compound  space group  system  method  remark  result
PdAgZnIn  No. 216  -  DFT-PBEsol  -  E_form -0.27 eV per atom
Sn2Si2Ge  No. 160  -2.4% [0001] uniaxial strain  DFT-PBEsol  -  electronic DOS in a window of about ±0.2 eV centered on the Fermi energy 0.058 states/eV per atom; energy difference ΔE with respect to the unstrained lattice 5.657 meV per atom; uniaxial stress (+ tensile, − compressive) -2.886 GPa
CSi7  No. 25  -  DFT-HSE06  -  volume 17.2 Å³ per atom
ZnCdGeSiAs4  I-4  -  optB88-vdW  doubtful: it includes the strain energy of another functional's geometry  E_form -0.06 eV per atom